With PET-MAD-S 1.6 (machine-learned potential), we obtain for MgIn2PbCl6 (space group No. 146) a lowest Γ-point phonon frequency excluding acoustic modes (imaginary reported as negative) of 23.14 cm⁻¹.

With rigid-ion Morse (force field), we obtain for tetragonal SrTiO3 (space group I4/mcm) (+2.4% shear strain between [110] and [001]) (remark: doubtful: the result may have an error that comes from the set-up or the analysis) a lowest Γ-point phonon frequency excluding acoustic modes (imaginary reported as negative) of 160.6 cm⁻¹.

With vdW-DF3-opt2, we obtain for AgKH2 (space group R3m) a lowest Γ-point phonon frequency excluding acoustic modes (imaginary reported as negative) of -506.4 cm⁻¹.

Calculations on Pb2Cd2S3Te (space group Cm) (+1.6% uniaxial strain along [010]) with r²SCAN (remark: doubtful: this method may have relaxed the cell to another structure than the given one) yield a lowest Γ-point phonon frequency excluding acoustic modes (imaginary reported as negative) of 33.03 cm⁻¹.